Computed values

Compound & Symmetry & Functional & Result \\
\hline
orthorhombic SnAl2Ti3 & Cmmm & r2SCAN meta-GGA & Ti-site μ_spin magnitude (incl. SOC) 0.47 Bohr magnetons \\
trigonal VPuCsI6 & P312 & r2SCAN+U+rVV10 & Pu-site μ_spin magnitude (incl. SOC) 4.77 Bohr magnetons; V-site μ_spin magnitude (incl. SOC) 2.70 Bohr magnetons; net spin moment μS from a spin-orbit calculation 7.87 μB per formula unit \\
tetragonal AuPd6Rh & P4/mmm & r2SCAN meta-GGA & Rh-site μ_spin magnitude (incl. SOC) 1.35 Bohr magnetons; net spin moment μS from a spin-orbit calculation 3.63 μB per formula unit \\
cubic RuCoTaSc & F-43m & r2SCAN meta-GGA & Co-site μ_spin magnitude (incl. SOC) 1.42 Bohr magnetons; net spin moment μS from a spin-orbit calculation 1.05 μB per formula unit \\
orthorhombic Sc2Cu2Ra4O9 & Fmmm & r2SCAN meta-GGA & Cu-site μ_spin magnitude (incl. SOC) 0.22 Bohr magnetons \\
orthorhombic PtCoLa2 & Amm2 & r2SCAN meta-GGA & Co-site μ_spin magnitude (incl. SOC) 1.38 Bohr magnetons \\
orthorhombic InMn2Hf2 & Cmmm & r2SCAN meta-GGA & Hf-site μ_spin magnitude (incl. SOC) 0.27 Bohr magnetons; Mn-site μ_spin magnitude (incl. SOC) 3.41 Bohr magnetons \\
tetragonal Bi2YLa2 & P4/mbm & r2SCAN+rVV10 & La-site μ_spin magnitude (incl. SOC) 0.21 Bohr magnetons \\